N12 predicts that CoSnCl6 (No. 148) has a theoretical energy gap of 0.31 eV.